Within HSE, Ir2SbAsSe2 (P21) (remark: doubtful: it includes the strain energy of another functional's geometry) is found to have a mixing enthalpy with respect to P213 IrSbSe and P213 IrAsSe of 30.84 meV/atom.